At the PBEsol level, Rh3Zn (Imm2) ((100) plane strained biaxially by -0.75%) shows a near-Fermi-level density of states (DOS, window half-width ≈ 0.2 eV) of 0.678 states/eV per atom, a ⟨vF⟩ of 4.254 10⁵ m/s, a total energy per atom referenced to zero strain of 2.349 meV atom⁻¹ and a mean in-plane normal stress in the tension-positive convention of -3.538 GPa.
According to PBEsol, Ti6PtIn (Pm-3) (at a pressure of 1.5 GPa) has a near-Fermi-level density of states (DOS, window half-width ≈ 0.2 eV) of 1.199 states/eV per atom.
According to BEEF-vdW, YPd5Al2 (I4/mmm) (at a pressure of 5 GPa) has a near-Fermi-level density of states (DOS, window half-width ≈ 0.2 eV) of 0.288 states/eV per atom.
According to LDA, Y4SeS2 (R-3m) has a near-Fermi-level density of states (DOS, window half-width ≈ 0.2 eV) of 0.579 states/eV per atom.
At the MN15-L level, Nb3Si2 (P4/mbm) ((110) plane strained biaxially by -2%) shows a near-Fermi-level density of states (DOS, window half-width ≈ 0.2 eV) of 0.654 states/eV per atom.
At the N12 level, Y2FeCo3 (R-3m) shows a near-Fermi-level density of states (DOS, window half-width ≈ 0.2 eV) of 1.114 states/eV per atom, a spin polarization near the Fermi level of -22.16 % and a maximum local spin moment of 2.025 μB.
According to r²SCAN+rVV10, HfZrVSe6 (P312) has a near-Fermi-level density of states (DOS, window half-width ≈ 0.2 eV) of 0.377 states/eV per atom, a spin polarization near the Fermi level of 74.24 % and a maximum local spin moment of 1.509 μB.
At the PBEsol level, ordered CdS0.2Te0.8 (C2/m) shows a near-Fermi-level density of states (DOS, window half-width ≈ 0.2 eV) of 0.314 states/eV per atom.
According to LAK, orthorhombic nickel monosilicide (Pnma) ([001], [100] shear strain component = +5.4%) has a near-Fermi-level density of states (DOS, window half-width ≈ 0.2 eV) of 0.264 states/eV per atom.
At the r2SCAN level, TlGeTe3 (P21/m) (at a pressure of 0.5 GPa) (remark: doubtful: the cells may differ in a second way, such as a distortion that only some of them made, so their differences needn't come from the stated change) shows a near-Fermi-level density of states (DOS, window half-width ≈ 0.2 eV) of 0.391 states/eV per atom.
According to PBEsol, CuZr (R-3m) has a near-Fermi-level density of states (DOS, window half-width ≈ 0.2 eV) of 1.042 states/eV per atom, a ⟨vF⟩ of 3.989 10⁵ m/s and a total-energy difference E − E_Cm of 325.6 meV atom⁻¹.
At the HLE17 level, HgSnBi2 (Fm-3m) (remark: doubtful) shows a near-Fermi-level density of states (DOS, window half-width ≈ 0.2 eV) of 0.672 states/eV per atom and a ⟨vF⟩ of 7.850 10⁵ m/s.
According to PBEsol, titanium (Im-3m) has a near-Fermi-level density of states (DOS, window half-width ≈ 0.2 eV) of 2.160 states/eV per atom and a ⟨vF⟩ of 3.110 10⁵ m/s.
According to LAK, MgNi2Ga (Fm-3m) has a near-Fermi-level density of states (DOS, window half-width ≈ 0.2 eV) of 0.647 states/eV per atom and a ⟨vF⟩ of 4.933 10⁵ m/s.
At the HSE06 level, In2B2As3Sb (Fmm2) (at a pressure of 0.5 GPa) shows a near-Fermi-level density of states (DOS, window half-width ≈ 0.2 eV) of 0.010 states/eV per atom.
According to r2SCAN, perovskite LaNiO3 (R-3c) (uniaxial [1-100] strain of +2.4%, laterally clamped) has a near-Fermi-level density of states (DOS, window half-width ≈ 0.2 eV) of 0.312 states/eV per atom, a total energy per atom referenced to zero strain of 5.308 meV atom⁻¹ and a longitudinal stress in uniaxial tension (+) or compression (−) of 6.396 GPa.
At the OFR2 level, Cu8Ge (I4/mmm) shows a near-Fermi-level density of states (DOS, window half-width ≈ 0.2 eV) of 0.270 states/eV per atom.
According to r2SCAN, Zr2FeIr2CoAl2 (P-4m2) has a near-Fermi-level density of states (DOS, window half-width ≈ 0.2 eV) of 0.169 states/eV per atom, a spin polarization near the Fermi level of 61.96 % and a maximum local spin moment of 1.398 μB.
At the HSE06 level, MgHg3S2Se2 (R-3m) (same cell size and shape as MgPb3S2Se2) shows a near-Fermi-level density of states (DOS, window half-width ≈ 0.2 eV) of 0.308 states/eV per atom.
According to r2SCAN, Mg3Co4Ga (P4/mmm) (remark: doubtful: it relaxed to a cell whose proportions differ from the given one's by over 8%) has a near-Fermi-level density of states (DOS, window half-width ≈ 0.2 eV) of 0.512 states/eV per atom, a spin polarization near the Fermi level of -4.81 %, a modulus of rigidity (Hill average) of 71.81 GPa, a Young's modulus (Voigt–Reuss–Hill average) of 171.9 GPa, an elastic constant C11 of 176.2 GPa and an elastic constant C12 of 36.12 GPa.
According to PBEsol, Ag2AuCu5 (Amm2) (at 10 GPa) has a near-Fermi-level density of states (DOS, window half-width ≈ 0.2 eV) of 0.274 states/eV per atom.
At the r2SCAN level, Ag2Cd3Sn (C2/m) (same cell size and shape as Ag2In3Sn) shows a near-Fermi-level density of states (DOS, window half-width ≈ 0.2 eV) of 0.322 states/eV per atom.
According to PBEsol, RhCo3Ag3Au (P-4m2) (on the lattice of RhCo3Ag3Cu) has a near-Fermi-level density of states (DOS, window half-width ≈ 0.2 eV) of 1.117 states/eV per atom, a spin polarization near the Fermi level of -70.68 % and a maximum local spin moment of 1.786 μB.
At the PBEsol level, U2NiZnSn2 (P-6m2) ((0001) plane strained biaxially by +1%) shows a near-Fermi-level density of states (DOS, window half-width ≈ 0.2 eV) of 1.355 states/eV per atom, a spin polarization near the Fermi level of 29.58 %, a total energy per atom referenced to zero strain of 1.091 meV atom⁻¹ and a mean in-plane normal stress in the tension-positive convention of 1.321 GPa.
According to v2-sregTM, MnPdN2 (I-42d) (-1.2% uniaxial strain parallel to [100]) has a near-Fermi-level density of states (DOS, window half-width ≈ 0.2 eV) of 0.768 states/eV per atom.
At the PBEsol level, RbKNaAuF6 (F-43m) shows a near-Fermi-level density of states (DOS, window half-width ≈ 0.2 eV) of 0.902 states/eV per atom.
According to HSE06, Ti4SnSiC2 (P-6m2) has a near-Fermi-level density of states (DOS, window half-width ≈ 0.2 eV) of 0.312 states/eV per atom.
At the HISS level, MnAu3Mg (P21/m) shows a near-Fermi-level density of states (DOS, window half-width ≈ 0.2 eV) of 0.247 states/eV per atom, a spin polarization near the Fermi level of -3.12 % and a maximum local spin moment of 4.567 μB.
At the LDA level, V5Ru2Fe (I4/mmm) (-1% uniaxial strain along [001]) shows a near-Fermi-level density of states (DOS, window half-width ≈ 0.2 eV) of 0.901 states/eV per atom.
At the PBEsol+SOC level, MgLaNi2Sb2 (P-3m1) shows a near-Fermi-level density of states (DOS, window half-width ≈ 0.2 eV) of 0.519 states/eV per atom.
According to PBEsol, Ir7Sn (Fm-3m) (remark: doubtful) has a near-Fermi-level density of states (DOS, window half-width ≈ 0.2 eV) of 0.732 states/eV per atom.
According to SOGGA11, Ti3Cr2 (R-3m) has a near-Fermi-level density of states (DOS, window half-width ≈ 0.2 eV) of 1.004 states/eV per atom.